Calculated properties

We ran r²SCAN+rVV10 on the reaction O-Sn(NMe2)2(OH)* + H2O → O-Sn(NMe2)(OH)2* + HNMe2 (co-reactant's ligand exchange; following O-H* + Sn(NMe2)4 → O-Sn(NMe2)3* + HNMe2 and then O-Sn(NMe2)3* + H2O → O-Sn(NMe2)2(OH)* + HNMe2; the grafted Sn is bonded to one O of the surface) on α-cristobalite SiO2(101) surface with 4.9 single silanol groups/nm² (simulation cell of area 1.63 nm²) (remark: not checked against measurements) and found that its pre-reaction adsorption energy (negative = energetically favorable) is -0.83 eV, its E_rxn (non-interacting reactants to non-interacting products) is -0.19 eV, its energy of reaction with all products still adsorbed, relative to the isolated reactants is -1.47 eV and its gaseous product desorption energy is 1.28 eV.